DFT results

LaBiAl2O6 [I-42m], -1.5% uniaxial strain along [001] by PBEsol → energy difference ΔE with respect to the unstrained lattice 2.035 meV per atom, axial stress under uniaxial loading (tensile positive) -3.880 GPa
CsCl-type AuZn, -1.2% (001) biaxial strain by SevenNet-0 (machine-learned potential) → energy difference ΔE with respect to the unstrained lattice -0.269 meV per atom, mean in-plane stress σ_∥ (positive = tensile) 0.210 GPa
Li₅AgCl₆ [C2/m, no. 12], +1% (010) biaxial strain by LDA → energy difference ΔE with respect to the unstrained lattice 0.661 meV per atom, mean in-plane stress σ_∥ (positive = tensile) 0.785 GPa
2H-aluminum monophosphide, -3.6% (112̄0) biaxial strain, out-of-plane dimension fixed by GFN1-xTB (tight binding) → energy difference ΔE with respect to the unstrained lattice 31.61 meV per atom, mean in-plane stress σ_∥ (positive = tensile) -7.077 GPa